Calculated properties

amorphous mixed oxide of indium, gallium and zinc in the atomic proportions 2:3:1, O atom (bonded to 2 In and 1 Ga; 2.47 Å from the defect) at interstitial H (charge -1; as H on metal; nearest metals Zn at 1.7 Å, Ga at 2.0 Å, In at 2.2 Å, In at 2.3 Å and Zn at 2.9 Å) by HSE06 on r²SCAN geometries (remark: such values missed their lab check; a learned potential made the glass; usually not the lowest form at this charge) => quadrupole coupling C_Q of ¹⁷O 5.25 MHz
amorphous Ga2O3, O atom (bonded to 3 Ga; 2.55 Å from the defect) at interstitial H (charge +1; as a hydroxyl; nearest metals Ga at 2.4 Å, Ga at 2.7 Å, Ga at 3.1 Å, Ga at 3.3 Å and Ga at 3.3 Å) by DFT-r2SCAN (remark: such values missed their lab check; a learned potential made the glass) => quadrupole coupling C_Q of ¹⁷O 3.76 MHz, field-gradient asymmetry η 0.80
amorphous InGaZnO4, O atom (bonded to 2 In and 1 Ga; 3.69 Å from the defect) at an O vacancy with one H 4.2 Å away (charge -1; as H on metal; the missing O was bonded to 2 In, 1 Ga and 1 Zn; the metals nearest to the vacant site are In at 1.6 Å, In at 2.0 Å, Zn at 2.2 Å, Ga at 3.3 Å and Ga at 3.4 Å) by LAK on r²SCAN geometries (remark: such values missed their lab check; a learned potential made the glass; metals trap two of the electrons, and in HSE06 such forms are almost never as stable as charge +1; the sign means little, as η is near 1) => quadrupole coupling C_Q of ¹⁷O -3.68 MHz
amorphous mixed oxide of indium, gallium and zinc in the atomic proportions 1:3:6, O atom (bonded to 2 Ga and 1 Zn; 2.65 Å from the defect) at an O vacancy with one H 3.7 Å away (charge -1; as H on metal; the missing O was bonded to 1 Ga and 3 Zn; the metals nearest to the vacant site are Ga at 1.3 Å, Ga at 1.7 Å, Zn at 2.3 Å, Zn at 3.3 Å and Zn at 3.4 Å) by HSE06 on r²SCAN geometries (remark: such values missed their lab check; a learned potential made the glass; metals trap two of the electrons, and in HSE06 such forms are almost never as stable as charge +1) => quadrupole coupling C_Q of ¹⁷O 4.33 MHz
amorphous In-Ga-Zn oxide (In:Ga:Zn = 1:2:1), O atom (bonded to 1 In and 2 Ga; 3.20 Å from the defect) at an O vacancy (charge 0; the missing O was bonded to 1 In and 2 Ga; nearest metals Ga at 1.4 Å, Ga at 1.5 Å, In at 3.3 Å, In at 3.4 Å and Ga at 3.5 Å) by LAK on r²SCAN geometries (remark: such values missed their lab check; a learned potential made the glass; includes a lasting rearrangement of the glass) => quadrupole coupling C_Q of ¹⁷O 4.94 MHz
amorphous In-Ga-Zn oxide (In:Ga:Zn = 2:1:1), O atom (bonded to 2 In and 2 Zn; to 2 In, 1 Ga and 1 Zn without the defect; 2.41 Å from the defect) at interstitial H (charge +1; as a hydroxyl; nearest metals Zn at 2.5 Å, In at 2.6 Å, Zn at 2.7 Å, Ga at 2.9 Å and Zn at 2.9 Å) by HSE06 on r²SCAN geometries (remark: such values missed their lab check; a learned potential made the glass; includes a lasting rearrangement of the glass) => quadrupole coupling C_Q of ¹⁷O -0.63 MHz
amorphous mixed oxide of indium, gallium and zinc in the atomic proportions 10:1:1, O atom (bonded to 4 In; 2.77 Å from the defect) at an O vacancy holding one H (charge -1; as H on metal; the missing O was bonded to 2 In and 1 Ga; nearest metals In at 1.6 Å, In at 2.1 Å, Ga at 2.4 Å, Zn at 3.6 Å and In at 3.9 Å) by LAK on r²SCAN geometries (remark: such values missed their lab check; a learned potential made the glass; it may ionize in a larger cell; metals trap two of the electrons, and in HSE06 such forms are almost never as stable as charge +1) => quadrupole coupling C_Q of ¹⁷O -2.28 MHz
amorphous In-Zn mixed oxide with a molar In-to-Zn ratio of 5:1, O atom (bonded to 3 In; 2.31 Å from the defect) at an O vacancy (charge +2; the missing O was bonded to 3 In; nearest metals In at 2.3 Å, In at 2.4 Å, In at 2.4 Å, In at 3.2 Å and In at 3.5 Å) by DFT-r2SCAN (remark: such values missed their lab check; a learned potential made the glass; the sign means little, as η is near 1) => quadrupole coupling C_Q of ¹⁷O -4.82 MHz, field-gradient asymmetry η 0.97
amorphous Ga-Zn oxide (Ga:Zn = 2:1), O atom (bonded to 2 Ga and 1 Zn; 3.92 Å from the defect) at interstitial H (charge +1; as a hydroxyl; nearest metals Zn at 2.4 Å, Zn at 2.5 Å, Ga at 2.6 Å, Zn at 2.7 Å and Ga at 3.0 Å) by HSE06 on r²SCAN geometries (remark: such values missed their lab check; a learned potential made the glass; includes a lasting rearrangement of the glass) => quadrupole coupling C_Q of ¹⁷O 5.67 MHz
amorphous mixed oxide of indium, gallium and zinc in the atomic proportions 1:4:1, O atom (bonded to 1 In, 2 Ga and 1 Zn at 1.94 to 2.12 Å), defect-free, melt-quenched sample 8 by HSE06 on r²SCAN geometries (remark: such values missed their lab check; a learned potential made the glass; the sign means little, as η is near 1) => quadrupole coupling C_Q of ¹⁷O 3.97 MHz
amorphous In-Ga-Zn oxide (In:Ga:Zn = 2:1:2), O atom (bonded to 3 In and 1 Zn; 2.91 Å from the defect) at interstitial H (charge +1; as a hydroxyl; nearest metals In at 2.6 Å, Zn at 2.7 Å, In at 2.7 Å, Ga at 2.7 Å and In at 3.0 Å) by DFT-r2SCAN (remark: such values missed their lab check; a learned potential made the glass) => quadrupole coupling C_Q of ¹⁷O 2.18 MHz, field-gradient asymmetry η 0.78
amorphous In-Zn mixed oxide with a molar In-to-Zn ratio of 1:2, O atom (bonded to 1 In and 3 Zn; 3.42 Å from the defect) at interstitial H (charge -1; as a hydroxyl; nearest metals Zn at 2.2 Å, Zn at 2.4 Å, Zn at 2.5 Å, Zn at 2.5 Å and Zn at 2.6 Å) by LAK on r²SCAN geometries (remark: such values missed their lab check; a learned potential made the glass; it may ionize in a larger cell; metals trap two of the electrons, and in HSE06 such forms are almost never as stable as charge +1; includes a lasting rearrangement of the glass) => quadrupole coupling C_Q of ¹⁷O -2.13 MHz
amorphous In-Zn oxide (In:Zn = 1:1), O atom (bonded to 3 In and 1 Zn; 3.59 Å from the defect) at an O vacancy holding one H (charge -1; as H on metal; the missing O was bonded to 1 In and 2 Zn; nearest metals Zn at 1.7 Å, Zn at 1.9 Å, In at 2.1 Å, Zn at 3.3 Å and Zn at 3.5 Å) by LAK on r²SCAN geometries (remark: such values missed their lab check; a learned potential made the glass; it may ionize in a larger cell; metals trap two of the electrons, and in HSE06 such forms are almost never as stable as charge +1) => quadrupole coupling C_Q of ¹⁷O -3.10 MHz
amorphous Ga-Zn mixed oxide with a molar Ga-to-Zn ratio of 1:2, O atom (bonded to 4 Zn; 2.62 Å from the defect) at an O vacancy (charge +2; the missing O was bonded to 1 Ga and 3 Zn; nearest metals Ga at 2.1 Å, Zn at 2.3 Å, Zn at 2.4 Å, Zn at 2.5 Å and Zn at 3.2 Å) by LAK on r²SCAN geometries (remark: such values missed their lab check; a learned potential made the glass) => quadrupole coupling C_Q of ¹⁷O -1.55 MHz
amorphous mixed oxide of indium, gallium and zinc in the atomic proportions 3:1:1, O atom (bonded to 3 In and 1 Ga; 3.04 Å from the defect) at interstitial H (charge -1; as a hydroxyl; nearest metals Ga at 2.5 Å, In at 2.7 Å, Ga at 2.7 Å, In at 2.9 Å and Ga at 3.1 Å) by LAK on r²SCAN geometries (remark: such values missed their lab check; a learned potential made the glass; it may ionize in a larger cell; metals trap two of the electrons, and in HSE06 such forms are almost never as stable as charge +1; includes a lasting rearrangement of the glass) => quadrupole coupling C_Q of ¹⁷O 1.75 MHz
amorphous Ga-Zn mixed oxide with a molar Ga-to-Zn ratio of 1:1, O atom (of a hydroxyl; neighbours Zn at 1.92 Å (which has 3 O), Zn at 1.96 Å (4 O), Zn at 2.38 Å (6 O); H at 0.977 Å; 0.98 Å from the defect) at interstitial H (charge -1; as a hydroxyl; nearest metals Zn at 2.4 Å, Zn at 2.5 Å, Ga at 2.6 Å, Ga at 2.7 Å and Zn at 2.7 Å) by HSE06 on r²SCAN geometries (remark: such values missed their lab check; a learned potential made the glass; metals trap two of the electrons; includes a lasting rearrangement of the glass) => quadrupole coupling C_Q of ¹⁷O -5.17 MHz, field-gradient asymmetry η 0.46
amorphous mixed oxide of indium, gallium and zinc in the atomic proportions 2:1:3, O atom (bonded to 1 In, 1 Ga and 2 Zn; to 1 Ga and 2 Zn without the defect; 2.92 Å from the defect) at an O vacancy (charge +2; the missing O was bonded to 1 Ga and 2 Zn; nearest metals Zn at 2.0 Å, Ga at 2.4 Å, Zn at 2.7 Å, Zn at 2.8 Å and Ga at 3.3 Å) by HSE06 on r²SCAN geometries (remark: such values missed their lab check; a learned potential made the glass; includes a lasting rearrangement of the glass) => quadrupole coupling C_Q of ¹⁷O -2.24 MHz
amorphous In-Ga mixed oxide with a molar In-to-Ga ratio of 1:2, O atom (bonded to 3 Ga; 2.91 Å from the defect) at an O vacancy with two H 3.5 and 4.1 Å away (charge 0; as two H on metals; the missing O was bonded to 1 In and 2 Ga; the metals nearest to the vacant site are Ga at 2.0 Å, In at 2.0 Å, Ga at 2.3 Å, In at 3.0 Å and In at 3.5 Å) by HSE06 on r²SCAN geometries (remark: such values missed their lab check; a learned potential made the glass) => quadrupole coupling C_Q of ¹⁷O 6.15 MHz
amorphous mixed oxide of indium, gallium and zinc in the atomic proportions 4:1:1, O atom (bonded to 2 In and 2 Zn; 3.33 Å from the defect) at interstitial H (charge +1; as a hydroxyl; nearest metals In at 2.5 Å, Zn at 2.5 Å, In at 2.6 Å, In at 2.8 Å and In at 3.0 Å) by LAK on r²SCAN geometries (remark: such values missed their lab check; a learned potential made the glass) => quadrupole coupling C_Q of ¹⁷O 2.73 MHz
amorphous Ga-Zn oxide (Ga:Zn = 5:1), O atom (bonded to 3 Ga; 3.54 Å from the defect) at interstitial H (charge -1; as a hydroxyl; nearest metals Ga at 2.3 Å, Ga at 2.4 Å, Ga at 2.4 Å, Zn at 2.7 Å and Ga at 3.1 Å) by HSE06 on r²SCAN geometries (remark: such values missed their lab check; a learned potential made the glass; metals trap two of the electrons; includes a lasting rearrangement of the glass) => quadrupole coupling C_Q of ¹⁷O 4.73 MHz
amorphous In-Ga mixed oxide with a molar In-to-Ga ratio of 1:1, O atom (bonded to 1 In and 2 Ga; 3.63 Å from the defect) at an O vacancy holding one H (charge -1; as H on metal; the missing O was bonded to 1 In and 2 Ga; nearest metals Ga at 1.7 Å, In at 2.0 Å, Ga at 3.0 Å, Ga at 3.5 Å and Ga at 3.5 Å) by LAK on r²SCAN geometries (remark: such values missed their lab check; a learned potential made the glass; it may ionize in a larger cell; metals trap two of the electrons, and in HSE06 such forms are almost never as stable as charge +1; includes a lasting rearrangement of the glass) => quadrupole coupling C_Q of ¹⁷O 4.19 MHz
amorphous In-Ga oxide (In:Ga = 1:5), O atom (bonded to 1 In and 2 Ga at 1.84 to 2.10 Å), defect-free, quenched sample 4 by HSE06 on r²SCAN geometries (remark: such values missed their lab check; a learned potential made the glass) => quadrupole coupling C_Q of ¹⁷O 4.75 MHz
amorphous mixed oxide of indium, gallium and zinc in the atomic proportions 3:2:1, O atom (bonded to 4 In; 3.11 Å from the defect) at interstitial H (charge +1; as a hydroxyl; nearest metals In at 2.6 Å, In at 2.7 Å, In at 2.7 Å, Ga at 2.8 Å and In at 3.0 Å) by HSE06 on r²SCAN geometries (remark: such values missed their lab check; a learned potential made the glass) => quadrupole coupling C_Q of ¹⁷O -2.44 MHz
amorphous mixed oxide of indium, gallium and zinc in the atomic proportions 4:2:3, O atom (bonded to 3 In and 1 Zn; 2.85 Å from the defect) at an O vacancy holding one H (charge -1; as H on metal; the missing O was bonded to 1 In, 1 Ga and 1 Zn; nearest metals Ga at 1.8 Å, Zn at 2.5 Å, In at 2.6 Å, Zn at 3.0 Å and In at 3.5 Å) by LAK on r²SCAN geometries (remark: such values missed their lab check; a learned potential made the glass; it may ionize in a larger cell; metals trap two of the electrons, and in HSE06 such forms are almost never as stable as charge +1) => quadrupole coupling C_Q of ¹⁷O -1.91 MHz
amorphous In2O3, O atom (bonded to 4 In; 4.00 Å from the defect) at interstitial H (charge -1; as a hydroxyl; nearest metals In at 2.6 Å, In at 2.7 Å, In at 2.7 Å, In at 2.9 Å and In at 3.5 Å) by DFT-r2SCAN (remark: such values missed their lab check; a learned potential made the glass; it may ionize in a larger cell; metals trap two of the electrons, and in HSE06 such forms are almost never as stable as charge +1; includes a lasting rearrangement of the glass; the sign means little, as η is near 1) => quadrupole coupling C_Q of ¹⁷O -2.84 MHz, field-gradient asymmetry η 0.96
amorphous In-Zn mixed oxide with a molar In-to-Zn ratio of 2:1, O atom (bonded to 3 In and 1 Zn; 3.70 Å from the defect) at interstitial H (charge +1; as a hydroxyl; nearest metals Zn at 2.4 Å, Zn at 2.5 Å, Zn at 2.5 Å, In at 2.8 Å and Zn at 2.9 Å) by HSE06 on r²SCAN geometries (remark: such values missed their lab check; a learned potential made the glass; the sign means little, as η is near 1) => quadrupole coupling C_Q of ¹⁷O -3.23 MHz
amorphous mixed oxide of indium, gallium and zinc in the atomic proportions 3:1:2, O atom (bonded to 2 In and 1 Zn; 3.72 Å from the defect) at interstitial H (charge -1; as a hydroxyl; nearest metals In at 2.5 Å, In at 2.6 Å, Zn at 2.6 Å, Zn at 2.7 Å and Zn at 2.7 Å) by DFT-r2SCAN (remark: such values missed their lab check; a learned potential made the glass; metals trap two of the electrons, and in HSE06 such forms are almost never as stable as charge +1; includes a lasting rearrangement of the glass) => quadrupole coupling C_Q of ¹⁷O 5.39 MHz, field-gradient asymmetry η 0.73
amorphous Ga-Zn mixed oxide with a molar Ga-to-Zn ratio of 1:5, O atom (bonded to 4 Zn; 3.72 Å from the defect) at an O vacancy (charge +2; the missing O was bonded to 1 Ga and 3 Zn; nearest metals Zn at 1.8 Å, Zn at 2.1 Å, Zn at 2.3 Å, Ga at 2.5 Å and Zn at 3.2 Å) by DFT-r2SCAN (remark: such values missed their lab check; a learned potential made the glass) => quadrupole coupling C_Q of ¹⁷O 2.12 MHz, field-gradient asymmetry η 0.44
amorphous In-Zn oxide (In:Zn = 1:3), O atom (bonded to 2 In and 2 Zn; 3.89 Å from the defect) at an O vacancy holding two H (charge +2; as one H on metal and a hydroxyl; the missing O was bonded to 4 Zn; nearest metals Zn at 1.9 Å, Zn at 1.9 Å, Zn at 2.1 Å, Zn at 3.2 Å and Zn at 3.4 Å) by HSE06 on r²SCAN geometries (remark: such values missed their lab check; a learned potential made the glass) => quadrupole coupling C_Q of ¹⁷O 4.41 MHz
amorphous In-Ga mixed oxide with a molar In-to-Ga ratio of 2:1, O atom (neighbours Ga at 1.93 Å (which has 6 O), Ga at 2.02 Å (5 O), In at 2.22 Å (6 O), In at 2.23 Å (6 O); 3.0 Å from the defect) at an O vacancy (charge +2; the missing O was bonded to 2 In and 1 Ga; nearest metals Ga at 2.0 Å, In at 2.2 Å, In at 2.6 Å, In at 3.0 Å and Ga at 3.4 Å) by HSE06 on r²SCAN geometries (remark: such values missed their lab check; a learned potential made the glass; the sign means little, as η is near 1) => quadrupole coupling C_Q of ¹⁷O 2.29 MHz, field-gradient asymmetry η 0.91
amorphous mixed oxide of indium, gallium and zinc in the atomic proportions 1:3:2, O atom (bonded to 2 In and 1 Ga at 1.85 to 2.16 Å), defect-free, melt-quenched sample 8 by DFT-r2SCAN (remark: such values missed their lab check; a learned potential made the glass) => quadrupole coupling C_Q of ¹⁷O 4.88 MHz, field-gradient asymmetry η 0.40
amorphous In-Ga oxide (In:Ga = 3:1), O atom (bonded to 4 In at 2.15 to 2.44 Å), defect-free, quenched sample 8 by HSE06 on r²SCAN geometries (remark: such values missed their lab check; a learned potential made the glass; the sign means little, as η is near 1) => quadrupole coupling C_Q of ¹⁷O 2.80 MHz